Simulation summary

- Ag1 Co1 (R3̄m): PBEsol length of lattice vector a 2.669 angstrom, c-axis length 13.31 angstrom, density ρ 10.12 g/cc, ⟨dNN⟩ 2.669 angstrom, mean interatomic distance between silver and its 12 nearest neighbouring atoms 2.685 angstrom
- Cd2SeTe (R3m): PBEsol calculated energy gap between occupied and unoccupied states 0.150 eV
- Fe1 S1 Te1 (Pmn2₁): PBE length of lattice vector a 3.664 angstrom, b lattice parameter 4.857 angstrom, c-axis length 5.858 angstrom
- Ni1 Pd1 (R3̄m), (112̄0) slab, 8.1 Å thick layer: PBEsol (remark: doubtful: it includes the strain energy of another functional's geometry) surface energy γ 2.05 J/m²
- zinc-blende CdSe: PBE0@PBE calculated E_gap 2.10 eV [measured: band gap 1.7 eV (sphalerite, 300 K, direct)]
- Cd2SSe (P4/mmm), (110) surface, 11.1 Å film: WC calculated E_gap 0.00 eV
- ordered Rb₀.₅K₀.₅Ba₃ (P6̄m2): RPBE formation energy from the elements 0.22 eV/atom
- In1 N6 Sc2 Y3 (Cm): PBEsol atomic volume 13.0 Å³ per atom